Calculated properties

## MnAl12 (Im-3), at 300 K
r2SCAN meta-GGA results
median mean free path of heat-carrying phonons: 12 nm
median group velocity of heat-carrying phonons: 3.5 km/s
median relaxation time τ of the heat carriers: 3.6 ps

## ZrSiTe4 (Cmc2_1), temperature: 600 K
r2SCAN+rVV10 results
median mean free path of heat-carrying phonons: 24 nm
median group velocity of heat-carrying phonons: 1.7 km/s
median relaxation time τ of the heat carriers: 13 ps

## MgGaAlO4 (P4_122), temperature: 600 K
r2SCAN meta-GGA results
median mean free path of heat-carrying phonons: 87 nm
median group velocity of heat-carrying phonons: 5.2 km/s
median relaxation time τ of the heat carriers: 13 ps

## Rb2Zn3S4 (Ibam), temperature: 300 K
r2SCAN meta-GGA results
median mean free path of heat-carrying phonons: 15 nm
median group velocity of heat-carrying phonons: 1.9 km/s
median relaxation time τ of the heat carriers: 7.8 ps